Computed values

Formula & Space group & Case & Method & Remark & Result \\
\hline
ordered Sn0.25Si0.25Ge0.5 & Pmc21, orthorhombic & niobium-for-tin substitution (Nb(Sn)) (site 2 of 2), 1 of 8 replaced & r2SCAN+rVV10 & - & substitution energy E_sub 2.0 eV \\
CeSeH & P63/mmc, hexagonal & arsenic-for-selenium substitution (As(Se)), 1 of 8 replaced & PBEsol+SOC & - & total spin moment m_s of the cell 6.481 μ_B; maximum spin magnetic moment on a single atom 0.786 μ_B; maximum absolute site-resolved orbital moment m_orb 0.774 μ_B \\
HfRe2 & P63/mmc, hexagonal & - & PET-MAD-S 1.6 (machine-learned potential) & - & volume 17 Å^3/atom \\
Sc5Ga2Sn & Fmmm, orthorhombic & neutral tin vacancy (V(Sn)), 32-atom cell, chemical potentials of the pure elements & DFT (r2SCAN) & - & E_form 3.9 eV \\
La3ScPd12 & P4/mmm, tetragonal & neutral lanthanum interstitial (La(i)), 32-atom cell, chemical potentials of the pure elements & DFT-PBEsol & - & E_form 5.6 eV \\
Y2PtSi & P21/m, monoclinic & (001) surface, film 14.6 angstroms in thickness & DFT (r2SCAN) & - & E_vac − E_F 2.3 eV \\
Rb2RhF6 & P-3m1, trigonal & (11-20) surface, film 5.9 angstroms in thickness & DFT-PBEsol & - & maximum spin magnetic moment on a single atom 0.572 μ_B \\
ordered AuBr0.5I0.5 & - & two-dimensional (2D) nanosheet & vdW-DF-cx & doubtful & EA 3.0 eV \\
Na2FeGeS4 & I-4, tetragonal & - & DFT-PBEsol & - & maximum spin magnetic moment on a single atom 3.049 μ_B \\
YIr2Si2 & Cmme, orthorhombic & tantalum-for-yttrium substitution (Ta(Y)), 1 of 6 replaced & DFT (r2SCAN) & - & mean density of states in a window of roughly ±0.4 eV centred on E_F 0.402 states/eV per atom \\
Pu2Pd2In & P4/mbm, tetragonal & (100) surface, film 3.7 angstroms in thickness & DFT (LDA) & not the ground state & E_vac − E_F 3.3 eV \\
NiCu4 & I4/m, tetragonal & (110) surface, film 11.9 angstroms in thickness & DFT-PBEsol & - & surface energy per unit area 2.1 J/m² \\
Mg2ZnS2Se & I4mm, tetragonal & - & DFT-PBEsol & doubtful & conduction-band effective mass 0.38 m₀ \\
KNaTa2O6 & Fm-3m & Li substituting for Na, 1 in 4 & hybrid DFT (HSE06) & - & theoretical largest energy gap near the Fermi level 3.652 eV; theoretical E_LUMO − E_HOMO 3.652 eV \\
CaY2HfAs4 & P2/m & neutral Y vacancy (site 1 of 2), 32-atom cell, from the pure elements & r2SCAN+SOC & doubtful: it includes the strain energy of another functional's geometry & E_form 5.8 eV \\
Mn2Ni12AlCd & I4/mmm, tetragonal & - & DFT-PBEsol & - & enthalpy of formation -0.1 eV/atom \\